First-principles data

monoclinic LaNi2GeN in C2/c, monoclinic by DFT-LDA => density of states N(E) averaged over approximately EF ± 0.4 eV 0.645 states/eV per atom
orthorhombic Ba8Cu3Au3Zn2 in Fmm2, orthorhombic by PET-OMAD-S (machine-learned potential) => G_Hill 10.87 GPa, E_Hill 28.32 GPa, maximum zone-centre vibrational frequency of the computational cell 149.6 1/cm, VRH Poisson's ratio 0.302, polycrystalline longitudinal sound velocity 2.413 km/s, transverse acoustic velocity vT in polycrystalline form 1.284 km/s
InSiTe3, two-dimensional crystal by GGA-PBEsol => ionization energy 5.22 eV
rhombohedral Hg2SeTe in R3m, rhombohedral, Ag_Hg center (next to 4 Te), 1 out of 16 by GGA-PBEsol => calculated highest occupied to lowest unoccupied eigenvalue gap 0.000 eV
monoclinic BaRuCoO5 (0 1 0) surface in C2/c, monoclinic, 9.3 Å thick film by WC (remark: doubtful) => net magnetization 0.25 μB per atom
tetragonal NbW4Mo5 in P4/mmm, tetragonal by r2SCAN+SOC => density of states N(E) averaged over approximately EF ± 0.2 eV 0.523 states/eV per atom
tetragonal MgCd5Te6 in P-4m2, tetragonal, Se_Te center (site 1 of 3), 1 out of 12 by HSE => calculated largest gap near EF 1.696 eV, calculated highest occupied to lowest unoccupied eigenvalue gap 1.696 eV
tetragonal Cr8Co in I4/mmm, tetragonal by MACE-MPA-0 (machine-learned potential) => incompressibility 177 GPa
orthorhombic TiCo (1 0 0) surface in Pnma, orthorhombic, 13.0 Å thick film by HISS => calculated band gap 0.00 eV [experimental value: bulk TiCo (Pm-3m): band gap = 0 eV (a metal, no gap)]
Bi2Sb2STe5 in P2/m by PET-OMat-S+D3(BJ) (machine-learned potential) (remark: without LO-TO splitting) => highest Γ-point phonon frequency 167 1/cm
tetragonal SrRuP (1 0 0) surface in P4/nmm, tetragonal, 8.0 Å thick film by r²SCAN => density of states N(E) averaged over approximately EF ± 0.2 eV 0.750 states/eV per atom
hexagonal lutetium scandium oxide (LuScO3) in P6_3/mmc, hexagonal, (11-20) surface, 7.0 Å thick film by HSE => average distance from each atom to its closest neighbor 2.042 Å, slab thickness d between the centres of the outermost atoms 5.349 Å, shortest interatomic contact 1.918 Å
tetragonal MnFe3CoNi (1 1 0) surface in P4mm, tetragonal, 3.5 Å thick film by GGA-PBEsol (remark: doubtful: the run may have ended in a false, metastable or unconverged electronic or spin state) => net magnetization 2.48 μB per atom
orthorhombic-I hafnium(IV) oxide (0 1 0) surface, 5.0 Å thick film by GGA-PBEsol => ionization energy 7.23 eV
Y2Co2Ga in P4/mbm by r²SCAN (remark: doubtful: it relaxed to a cell whose proportions differ from the given one's by over 8%) => heat of formation -0.24 eV atom⁻¹
SiO2 in Cc, Sb substituting for Si (site 2 of 2), 1 in 12 by HSE => calculated largest gap near EF 3.122 eV, calculated highest occupied to lowest unoccupied eigenvalue gap 2.152 eV, total magnetic moment per cell 1 μB, maximum local spin moment 0.203 μB [experimental value: undoped SiO2 (phase not stated): band gap = 9.0 eV (indirect)]
Ca2Pd in P-62m, (10-10) surface, 6.8 Å film by r2SCAN+SOC (remark: doubtful: the gap is so narrow that the bands may be crossed or inverted) => calculated band gap 0.05 eV
tetragonal TiMo8 in I4/mmm, tetragonal by HISS => density of states N(E) averaged over approximately EF ± 0.2 eV 0.348 states/eV per atom
tetragonal MgSc2Zn (1 1 0) surface in P4mm, tetragonal, 11.1 Å thick film by AM05 (remark: doubtful: it includes the strain energy of another functional's geometry) => γ_surf 1.27 J/m^2
monoclinic La3Co7Ga2 in C2/m, monoclinic, Hg_Ga center, 1 out of 6 by GGA-PBEsol => unit-cell parameter a 9.011 Å, unit-cell parameter b 5.203 Å, cell length c 8.357 Å, mean distance between the dopant and its 6 nearest neighbours 2.568 Å, volumetric strain based on volume per atom 1.300 %
24R-carborundum in R3m, rhombohedral, Ga_Si center (site 3 of 8), 12.5% Ga doping by GGA-PBEsol (remark: doubtful) => total magnetic moment per cell 0.149 μB, maximum local spin moment 0.073 μB
monoclinic Sr3Au9Ag2 in C2/m, monoclinic, Vac_Sr^0 center (16-fold site), 28-atom cell, chemical potentials of the pure elements by GGA-PBEsol => formation energy 3.89 eV
rhombohedral LaZrN2 in R-3m, rhombohedral by r2SCAN+rVV10 => density of states N(E) averaged over approximately EF ± 0.4 eV 0.269 states/eV per atom
triclinic In5AlN5As in P1, triclinic, Zn_In center (site 3 of 5), 1 out of 10 by r²SCAN => unit-cell parameter a 3.439 Å, unit-cell parameter b 6.276 Å, cell length c 9.534 Å, mean distance between the dopant and its 4 nearest neighbours 2.183 Å, volumetric strain based on volume per atom -2.216 %
cubic double perovskite Sr2AlTaO6, Bi incorporated on the Al sublattice, 1 out of 4 by DFT-LDA => calculated largest gap near EF 2.374 eV, calculated highest occupied to lowest unoccupied eigenvalue gap 2.374 eV
cinnabar-type HgSe in P3221, Ge substituting for Hg, 1 in 12 by r2SCAN+rVV10 => unit-cell parameter a 4.187 Å, cell length c 9.906 Å, mean distance between the dopant and its 2 nearest neighbours 2.654 Å, volumetric strain based on volume per atom -1.837 %
tetragonal Ir3Pt in I4/mmm, tetragonal by HSE => density of states N(E) averaged over approximately EF ± 0.4 eV 0.814 states/eV per atom
orthorhombic Ti6Ir5 (0 1 0) surface in Cmmm, orthorhombic, 19.0 Å thick film by r²SCAN => γ_surf 1.99 J/m^2
tetragonal LaPd7As2 (1 0 0) surface in I4/mmm, tetragonal, 4.1 Å thick film by HSE => work function 3.90 eV
Zr4GaSb in P4/mcc by vdW-DF2 => density of states N(E) averaged over approximately EF ± 0.4 eV 0.718 states/eV per atom
B2 zirconium cobalt (1 1 0) surface in Pm-3m, cubic, 6.7 Å thick film by GGA-PBEsol (remark: not the ground state) => work function 3.92 eV
tetragonal CdHg4S2Se3 in I-4m2, tetragonal by PET-OMat-S (machine-learned potential) => stiffness matrix element C44 22.69 GPa, VRH Poisson's ratio 0.346, polycrystalline longitudinal sound velocity 3.049 km/s, transverse acoustic velocity vT in polycrystalline form 1.479 km/s, θD^el 160.9 K